With mBEEF, we obtain for Cu2InGa3Te8 in F222, No. 22 (remark: doubtful: it includes the strain energy of another functional's geometry) an enthalpy of mixing ΔH_mix from the P-42m end members CuGa2Te4 and CuIn2Te4 of 5.094 meV per atom.